Calculated properties

Task: estimate the PET-OMAD-S (machine-learned potential) result for Ge2NbSi2W (space group #38).
Answer: bulk modulus B 175 GPa